DFT results

With transition-state theory on optB88-vdW//r²SCAN+rVV10, we obtain for MoO2Cl2 adsorbed on a full inhibitor layer of 2,2,6,6-tetramethyl-3,5-heptanedione (enol) (bound by Hthd + OH* → C11H19O2* + H2O; 1.4 per nm²), less one molecule per cell, on a-SiO2 with a surface OH coverage of 4.1 per nm² (slab cell with a surface area of 1.45 nm²) (remark: not checked against measurements; one patch of a glass that a learned potential made; the slab has a lower form; with estimated vibrations) an Arrhenius activation energy for molecular desorption (400 °C) of 0.96 eV, a log10 of the molecular desorption rate constant in s⁻¹ at 250 °C of 8.6, a log10 of the molecular desorption rate constant in s⁻¹ at 400 °C of 10.7 and a log10 of the molecular desorption rate constant in s⁻¹ at 550 °C of 12.0.